{"compound": "MoTaS4", "space_group": "Pmmn, orthorhombic", "method": "rVV10", "remark": "without LO-TO splitting", "highest optical phonon frequency at Γ [cm⁻¹]": 394}
{"compound": "Mg3Lu4Ga", "space_group": "P4/mmm, tetragonal", "method": "OFR2", "atomic volume [Å3/atom]": 23.6}
{"compound": "hexagonal W2N3", "system": "external pressure of 6 GPa", "method": "rVV10", "density of states within about 0.2 eV of the Fermi energy [states/eV per atom]": 0.393}
{"compound": "Ag2SnCl6", "space_group": "R-3, rhombohedral", "system": "under biaxial strain of -3% in the (0001) plane", "method": "mTASK", "electron effective mass [mₑ]": 1.14}
{"compound": "chalcopyrite CdSnP2", "system": "sheared by +1.8% between the [110] and [001] axes", "method": "hybrid DFT (HSE06)", "computed energy gap [eV]": 1.18, "experimental value": "unstrained CdSnP2 (chalcopyrite, I-42d): band gap = 1.17 eV"}
{"compound": "C5H8NO3PS", "space_group": "P21/c, monoclinic", "system": "external pressure of 1.5 GPa", "method": "rVV10", "remark": "doubtful: two programs disagree under rVV10", "orientationally averaged effective hole mass (harmonic average) [mₑ]": 4.283}
{"compound": "Sc2In2N3F3", "space_group": "C2, monoclinic", "method": "GW (G0W0 from r2SCAN)", "computed energy gap [eV]": 2.97}
{"compound": "Sc2HfZr2Co2", "space_group": "P1", "method": "hybrid DFT (HSE06)", "computed energy gap [eV]": 0.00}
{"compound": "PtCo3Al", "space_group": "Imm2", "method": "PBEsol+SOC", "computed energy gap [eV]": 0.00}
{"compound": "87R-SiC", "space_group": "R3m", "system": "+1.6% biaxial strain in the (0001) plane", "method": "DFT (PBEsol)", "remark": "doubtful: the result may have an error that comes from the set-up or the analysis", "orientationally averaged effective hole mass (harmonic average) [mₑ]": 0.591, "experimental value": "unstrained SiC (4H, P63mc): hole mass = 1 m_e (300 K)"}
{"compound": "ZrCu2Sn", "space_group": "P63/mmc, hexagonal", "system": "under biaxial strain of -3.6% in the (0001) plane", "method": "DFT (r2SCAN)", "strain component in the direction normal to (0001) [%]": 3.517}
{"compound": "Ba3Ag3AuIn2", "space_group": "Cm, monoclinic", "system": "(100)-plane biaxial strain: +1%, cell clamped out of plane", "method": "DFT (PBEsol)", "computed energy gap [eV]": 0.00}
{"compound": "C6H6In2F2O4", "space_group": "P-1, triclinic", "method": "r2SCAN+D3(BJ)", "computed Eg (direct) [eV]": 3.557}
{"compound": "RbKP6", "space_group": "P4/nbm, tetragonal", "method": "PET-MAD-S 1.6 (machine-learned potential)", "GH [GPa]": 6.46, "polycrystalline Young's modulus (Hill) [GPa]": 15.58, "maximum zone-centre phonon frequency ω_max of the modelled cell [cm⁻¹]": 837.2, "total energy with respect to the I422-ordered phase [meV/atom]": -1.953, "ν (Hill average)": 0.206, "longitudinal acoustic velocity (polycrystalline average) [km s⁻¹]": 2.977}
{"compound": "KPN2", "space_group": "Fd-3m, cubic", "method": "mBEEF", "formation energy from the elements [eV/atom]": -0.71}
{"compound": "C6H4BrAsO2", "space_group": "P1, triclinic", "system": "external pressure of 2 GPa", "method": "PBEsol+D3(BJ)", "orientationally averaged effective hole mass (harmonic average) [mₑ]": 1.745}
{"compound": "PbZn2O3", "space_group": "Immm", "method": "SevenNet-0 (machine-learned potential)", "remark": "without LO-TO splitting", "highest optical phonon frequency at Γ [cm⁻¹]": 476}
{"compound": "CsBe2I5", "space_group": "C2, monoclinic", "method": "HSE12+SOC", "bulk modulus K [GPa]": 8}
{"compound": "Au2In2C3", "space_group": "R3m, rhombohedral", "method": "PET-MAD-S 1.6 (machine-learned potential)", "formation energy from the elements [eV/atom]": 1.31}
{"compound": "YbNi2O4", "space_group": "C2/m, monoclinic", "method": "PET-OMat-S (machine-learned potential)", "θD from elastic constants [K]": 322.6}
{"compound": "Be3Zn4S5Se2", "space_group": "R3m, rhombohedral", "method": "MACE-MPA-0 (machine-learned potential)", "C44 [GPa]": 31.79, "ν (Hill average)": 0.292, "longitudinal acoustic velocity (polycrystalline average) [km s⁻¹]": 5.790, "polycrystalline shear wave velocity [km s⁻¹]": 3.135, "θD from elastic constants [K]": 392.3}
{"compound": "OsSe4", "space_group": "C2/m", "method": "hybrid DFT (HSE06)", "computed energy gap [eV]": 0.00}
{"compound": "C7H3F2As", "space_group": "P21/m", "method": "r2SCAN+D3(BJ)", "ρ_calc [g/cm³]": 1.922, "average distance from each atom to its closest neighbor [angstrom]": 1.256, "cell length a [angstrom]": 3.869, "b [angstrom]": 7.633, "lattice parameter c [angstrom]": 11.71, "conventional unit-cell parameter β [°]": 90.94}
{"compound": "Hf12Te3S", "space_group": "P1", "method": "DFT (PBEsol)", "density of states within about 0.4 eV of the Fermi energy [states/eV per atom]": 0.692}